formula  symmetry  functional  volume per atom [Å³ per atom]
trigonal Cs$_3$Bi$_2$Cl$_9$  P$\bar{3}$m1, #164  DFT (PBE)  37.2
MgFe$_3$B$_8$O$_{16}$  P$\bar{4}$, #81  r²SCAN+U  8.5
Si$_2$Te$_3$I$_2$  C2/m, #12  r²SCAN+D4  39.2
Zr$_4$NiZn  I422, #97  r2SCAN meta-GGA  19.1